Calculated properties

Q: What does HSE06+D3(BJ) give for C$_{4}$H$_{6}$O$_{2}$Se$_{2}$ (P$\bar{1}$, triclinic)?
A: The computed direct band gap is 2.870 eV.

Q: What does M06-SX give for AgIn$_{3}$P$_{2}$Se$_{2}$ (P$\bar{4}$m2, tetragonal)?
A: The computed direct band gap is 1.048 eV.

Q: What does DFT (LDA) give for C$_{4}$HN$_{5}$ (P2$_{1}$/c, monoclinic) (at p = 6 GPa)?
A: The computed direct band gap is 3.584 eV.

Q: What does evGW@r2SCAN give for Cd$_{5}$Hg$_{2}$STe$_{6}$ (Cm, monoclinic) ((001) plane strained biaxially by +2.4%)?
A: The computed direct band gap is 0.836 eV.

Q: What does GW (G0W0 from HSE06) give for Sc$_{2}$GaAlN$_{4}$ (I$\bar{4}$, tetragonal) (-3% [110] uniaxial strain)?
A: The computed direct band gap is 4.265 eV.

Task: estimate the DFT-r2SCAN result for Pb$_{2}$Hg$_{2}$SSe$_{3}$ (P3m1, trigonal).
Answer: computed direct band gap 0.577 eV

Q: What does DFT-PBEsol give for Rb$_{2}$TeO$_{2}$F$_{4}$ (I4/m, tetragonal) (-1.5% [100] uniaxial strain)?
A: The computed direct band gap is 3.204 eV.

Q: What does DFT-HSE06 give for SnPb2O4 (Pmc21)?
A: The computed direct band gap is 1.288 eV.

Q: What does RS-DDH give for Li2SnF6 (P321) (+2% biaxial strain in the (10-10) plane)?
A: The computed direct band gap is 11.10 eV.

Task: estimate the r2SCAN+SOC result for Cs$_{2}$MgBr$_{2}$Cl$_{2}$ (I4/mmm, tetragonal).
Answer: computed direct band gap 4.931 eV

Task: estimate the TPSS result for NaSrRhF6 (P312).
Answer: computed direct band gap 2.476 eV

Task: estimate the DFT (LDA) result for Ba$_{3}$MoO$_{6}$ (C2/m, monoclinic).
Answer: computed direct band gap 2.329 eV

Task: estimate the HSE12 result for CH3Cl (Cmc21).
Answer: computed direct band gap 7.708 eV

Task: estimate the DFT-HSE06 result for CaNa$_{2}$Se$_{2}$ (P$\bar{3}$m1, trigonal) (at the lattice parameters of CaAg$_{2}$Se$_{2}$).
Answer: computed direct band gap 3.787 eV and directionally averaged hole effective mass (harmonic mean) 1.107 mₑ

Q: What does r2SCANh give for KHgPS4 (I-4)?
A: The computed direct band gap is 3.380 eV.

Q: What does GW (G0W0 from PBE) give for GeSnO$_{4}$ (C2, monoclinic)?
A: The computed direct band gap is 4.903 eV.